DFT results

With GFN1-xTB (tight binding), we obtain for Co3NiSi4 [R3] (+2% biaxial strain in the (11-20) plane, other dimensions held) a strain energy of 9.379 meV/atom and a mean in-plane normal stress in the tension-positive convention of 5.871 GPa.